With HSE06 hybrid DFT, we obtain for a complex of a S atom occupying an O lattice site and the Si vacancy in α-quartz SiO<sub>2</sub> in P3<sub>2</sub>21, #154 (-1 charge state, S = 1/2, symmetry close to C1) (remark: this charge is never the stable one) a total net spin on oxygen atoms of 0.41 electrons, a total net spin on sulfur atoms of 0.56 electrons and a total net spin on silicon atoms of 0.03 electrons.
With PBEsol on HSE06 geometries, we obtain for a complex of a Ta atom occupying a Sn lattice site and a Zn atom occupying a Sn lattice site in rutile SnO<sub>2</sub> in P4<sub>2</sub>/mnm, #136 (charge state 0, total spin 1/2, point group approx. Cs) a total net spin on oxygen atoms of 1.03 electrons, a total net spin on tin atoms of -0.03 electrons, a total net spin on tantalum atoms of 0.00 electrons and a total net spin on zinc atoms of 0.00 electrons.
Calculations on Os on Ti's site in tetragonal SrTiO3 in I4/mcm (charge 0, spin 1, about C1 symmetry) with r2SCAN on HSE06 geometries (remark: some of the distortion may be the host's own) yield a total net spin on oxygen atoms of 0.64 electrons, a total net spin on osmium atoms of 1.29 electrons, a total net spin on strontium atoms of 0.01 electrons and a total net spin on titanium atoms of 0.06 electrons.
Calculations on Si on Zr's site next to Si on Zr's site in monoclinic ZrO2 in P21/c (charge -1, spin 1/2, about C1 symmetry) with HSE06 hybrid DFT (remark: this charge is never the stable one) yield a total net spin on oxygen atoms of 0.31 electrons, a total net spin on silicon atoms of 0.01 electrons and a total net spin on zirconium atoms of 0.68 electrons.
Calculations on a vanadium atom occupying an Y lattice site in cubic Y<sub>2</sub>O<sub>3</sub> in Ia-3, #206 (net charge -1, electron spin 3/2, host Y site with 6 bonds to O averaging 2.28 Å, symmetry close to S<sub>6</sub>) with PBEsol on HSE06 geometries yield a total net spin on oxygen atoms of 0.28 electrons, a total net spin on vanadium atoms of 2.66 electrons and a total net spin on yttrium atoms of 0.07 electrons.